Task: estimate the DFT (PBEsol) result for germanium monotelluride (R3m) (polar rhombohedral structure, in uniaxial strain normal to (10-10), lateral lattice held) (remark: past the peak, where the crystal may have given way).
Answer: true tensile stress (at 1.88% tensile strain) 0.76 GPa

Task: estimate the r2SCAN meta-GGA result for zirconium (P63/mmc) (under uniaxial tension along [2-1-10], all other stress components relaxed).
Answer: true tensile stress (at 1% tensile strain) 1.11 GPa, true tensile stress (at 2.5% tensile strain) 2.65 GPa, true tensile stress (at 3.8% tensile strain) 3.60 GPa, true tensile stress (at 4.4% tensile strain) 3.89 GPa, true tensile stress (at 5% tensile strain) 4.03 GPa and true tensile stress (at 5.3% tensile strain) 4.03 GPa

Task: estimate the r2SCAN meta-GGA result for scandium trialuminide (Pm-3m) (L1_2 phase, under uniaxial tensile stress along [210]).
Answer: true tensile stress (at 15% tensile strain) 12.0 GPa, true tensile stress (at 17.5% tensile strain) 12.3 GPa, true tensile stress (at 18.8% tensile strain) 12.3 GPa and true tensile stress (at 20% tensile strain) 11.4 GPa

Task: estimate the RPBE result for an ordered substitutional alloy with Ge occupying 1/8 of the Ga sites in gallium(III) nitride (P63mc) (wurtzite phase, neutral Ga7GeN8 cell with P3m1 symmetry, under uniaxial tensile stress in the [0001] direction).
Answer: true tensile stress (at 1% tensile strain) 2.45 GPa, true tensile stress (at 2.5% tensile strain) 6.11 GPa, true tensile stress (at 5% tensile strain) 11.7 GPa, true tensile stress (at 7.5% tensile strain) 16.3 GPa, true tensile stress (at 10% tensile strain) 19.5 GPa and true tensile stress (at 12.5% tensile strain) 20.7 GPa

Q: What does RPBE give for an ordered substitutional alloy with Ru occupying 1/16 of the Mo sites in molybdenum (Im-3m) (charge-neutral Mo15Ru cell with Pm-3m symmetry, uniaxial tensile loading along [100], all other stress components relaxed to zero)?
A: The true tensile stress (at 12.5% tensile strain) is 23.6 GPa, the true tensile stress (at 13.8% tensile strain) is 22.8 GPa and the true tensile stress (at 15% tensile strain) is 21.2 GPa.

Q: What does r2SCAN meta-GGA give for zirconium dioxide (Pca21) (polar orthorhombic cell, lattice parameters b < c < a, [010] uniaxial tension, remaining stresses fully relaxed)?
A: The true tensile stress (at 13.8% tensile strain) is 37.4 GPa, the true tensile stress (at 15% tensile strain) is 37.6 GPa, the true tensile stress (at 16.2% tensile strain) is 36.2 GPa and the true tensile stress (at 17.5% tensile strain) is 33.1 GPa.

Task: estimate the DFT (PBEsol) result for niobium phosphide (I41md) (NbAs structure, under uniaxial tensile stress along [001]).
Answer: true tensile stress (at 1% tensile strain) 2.11 GPa, true tensile stress (at 2.5% tensile strain) 5.07 GPa, true tensile stress (at 5% tensile strain) 9.63 GPa, true tensile stress (at 7.5% tensile strain) 13.7 GPa, true tensile stress (at 10% tensile strain) 17.3 GPa and true tensile stress (at 12.5% tensile strain) 20.6 GPa

Q: What does DFT (PBEsol) give for cobalt (P63/mmc) (one-dimensional strain normal to (10-10), laterally clamped) (remark: past the first instability in PBEsol)?
A: The true tensile stress (at 33% tensile strain) is 38.1 GPa and the true tensile stress (at 36% tensile strain) is 37.1 GPa.